First-principles data

| Formula | Symmetry | Method | Calculated E_gap [eV] |
|---|---|---|---|
| GaV4Te4Se4 | F-43m | DFT-HSE06 | 0.7 |